Calculated properties

Q: What does r²SCAN give for Ni10Au2In3Co (Pmmm)?
A: The calculated band gap is 0.00 eV.

Q: What does HSE12s give for the (100) surface of Co2PtNi (I4/mmm) (3.6 Å film)?
A: The calculated band gap is 0.00 eV.

Task: estimate the HLE17 result for Ag1 Lu1 Te2 (P-3m1, #164).
Answer: calculated band gap 1.67 eV

Q: What does HSE06 give for As2 Cs3 Na3 (R-3m, #166)?
A: The calculated band gap is 0.76 eV.